formula; symmetry; system; theory; remark; result
Ge9SnSi2; Cm; -; LDA; doubtful: it includes the strain energy of another functional's geometry; energy of mixing from Ge3Si and Ge3Sn in the Cm structure 8.429 meV/atom
As₂Ga₃P; No. 119; (100) facet, 10.0 Å thick film; PBE; -; surface energy 0.63 J/m²
rock-salt cesium chloride; No. 225; (110) facet, 17.5 Å thick film; PET-OMat-S+D3(BJ) (machine-learned potential); -; surface energy 0.26 J/m²
CGeO₈SiSn; No. 44; -; PBE; -; hole mass (harmonic mean over directions) 2.868 m_e